First-principles data

Crystal	Case	Functional	Remark	Result
atomically flat, clean C49 TiSi₂ (110) surface with Si termination	cut with its top layer 0.40 Å above the next (Si) layer, primitive surface cell	LAK + Boltzmann transport	the same calculation in r2SCAN missed its lab check on pure metals	diffuseness 1 - p of electron scattering (share of drift momentum lost, 0 if specular) 0.892; added resistivity times thickness per surface of a thick film (averaged over current directions) 51.51 μΩ cm nm; added resistivity times thickness per surface of a thick film (current along [001]) 24.82 μΩ cm nm; added resistivity times thickness per surface of a thick film (current along [1-10]) 78.20 μΩ cm nm; diffuseness 1 - p of electron scattering (share of drift momentum lost, 0 if specular) (before relaxation) 0.868; added resistivity times thickness per surface of a thick film (if it were fully diffuse) 57.72 μΩ cm nm
pristine W(100)	one impact of a neutral 25 eV He atom, incident along the normal, on a line that passes 1.08 Å from W at the top and 1.44 Å from W 1.5 Å below the top, slab at 0 K, depths below the host's highest atom, negative above it	r2SCAN molecular dynamics	one trajectory, not a mean	distance from the projectile to its nearest atom (at 12.4 fs) 1.43 Å; distance from the projectile to its nearest atom (at 15.1 fs) 1.13 Å; distance from the projectile to its nearest atom (at 19.1 fs) 1.08 Å; distance from the projectile to its nearest atom (at 20.6 fs) 1.28 Å; distance from the projectile to its nearest atom (at 28.7 fs) 1.23 Å; distance from the projectile to its nearest atom (at 33.5 fs) 2.00 Å
substrate-free Hf₀.₅Zr₀.₅O₂ film 6 cation layers thick, cut parallel to the (101) plane of the tetragonal P42/nmc crystal	indexed on a 3.6 × 3.6 × 5.2 Å cell, Hf and Zr in alternate planes, bare, doped with 2 Y for Hf and 1 O vacancy per 45 Å² cell, dopants in the outermost cation layer	r2SCAN+rVV10	this method missed its lab check; the doped film is only metastable; the doped film is only metastable with the dopants in the middle	segregation energy from the film's middle (negative if favorable) -0.675 eV per Y
amorphous In-Ga-O with In:Ga = 1:1	O atom (bonded to 3 In; to 4 In without the defect; 3.94 Å from the defect) at interstitial H (charge -1; as a hydroxyl; nearest metals In at 2.7 Å, In at 2.7 Å, Ga at 2.9 Å, In at 3.0 Å and In at 3.0 Å)	HSE06 on r2SCAN geometries	such values missed their lab check; a learned potential made the glass; metals trap two of the electrons, and in HSE06 such forms are almost never as stable as charge +1; the sign means little, as η is near 1	quadrupole coupling C_Q of ¹⁷O 3.42 MHz